Calculated properties

With r2SCAN, we obtain for Ca4Al2Si2O11 in C2 a max. EO coefficient r_ij of 1.31 pm/V, a maximum n³r of 7.76 pm/V and a maximum n³r/ε with ε along the applied field of 0.50 pm/V. Calculations on tetragonal SrBe2N2 in #140 (600 K) with r2SCAN yield a median group velocity of heat-carrying phonons along the direction of highest thermal conductivity of 4.9 km s⁻¹ and a median lifetime of heat-carrying phonons along the direction of highest thermal conductivity of 1.0 ps. Calculations on monoclinic AgInTeS in #9 with r2SCAN+rVV10 and r2SCAN yield a maximum squared thickness-shear coupling factor of 3.0 %, a maximum effective transverse piezoelectric stress constant of a clamped thin film of 0.32 C/m² and a maximum thin-film energy harvesting figure of merit of 1.0 GPa. Calculations on hexagonal BaPdO3 in #185 with r2SCAN yield a hole Fröhlich coupling constant of 5.74 and a mean energy of the longitudinal polar phonons of 35 meV. Calculations on trigonal Ba3MnTa2O9 (barium manganese tantalate) in #164 with r2SCAN+U and HSE06 yield an electronic contribution to the dielectric constant of 4.25, an ionic contribution to the dielectric constant of 32.4, an index of refraction of 2.06, an optical anisotropy Δn of 0.018, a below-gap reflectance of 0.120 and an electronic polarizability of 26.2 Å³ per formula unit. Calculations on orthorhombic SrCu2S2 in #62 (300 K) with r2SCAN yield an a-axis lattice thermal conductivity of 1.1 W/mK, a LTC along the b-axis of 1.5 W/mK and a lattice part of the thermal conductivity along c of 1.1 W/mK. Calculations on orthorhombic Ba2InAlSe5 in #36 (300 K) with r2SCAN+rVV10 yield a κ_lat of 0.95 W/mK, an isotopically pure κ_ph of 0.95 W/mK, a lattice thermal conductivity κ_L for 100 nm grains of 0.79 W/mK, a phonon thermal diffusivity of 0.68 mm²/s, a constant-volume heat capacity of 1.39 MJ/(m³ K) and an anharmonic phonon linewidth as a percentage of phonon frequency (weighted by heat capacity) of 3.4. With r2SCAN, we obtain for rhombohedral Ca2AgRuO6 in #146 an average self-force constant of Ag of 177 N/m, an average self-force constant of Ca of 120 N/m, an average self-force constant of Ru of 465 N/m and an average self-force constant of O of 158 N/m. Calculations on electrons in CdSiN2 in I-42d with r2SCAN+SOC yield a Seebeck coefficient at 600 K and a carrier concentration of 1e+18 cm⁻³ of -438 μV K⁻¹, a Seebeck coefficient at 600 K and a carrier concentration of 1e+19 cm⁻³ of -246 μV K⁻¹ and a Seebeck coefficient at 600 K and a carrier concentration of 1e+20 cm⁻³ of -90 μV K⁻¹. Calculations on orthorhombic BaVF5 in #19 with r2SCAN+U and HSE06 yield an electronic contribution to the dielectric constant of 2.40, an ionic contribution to the dielectric constant of 6.73, an index of refraction of 1.55, an optical anisotropy Δn of 0.030, a below-gap reflectance of 0.046 and an electronic polarizability of 7.62 Å³ per formula unit. Calculations on electrons in elpasolite Cs2NaBiF6 in Fm-3m with r2SCAN+SOC yield a (S²σ/τ)_max at room temperature of 5.3 ×10¹⁰ W/(m K² s), a (S²σ/τ)_max at T = 600 K of 11 ×10¹⁰ W/(m K² s) and a (S²σ/τ)_max at T = 900 K of 13 ×10¹⁰ W/(m K² s). With r2SCAN, we obtain for orthorhombic Ca3GeS4 in #25 a static dielectric constant κ of 51.4.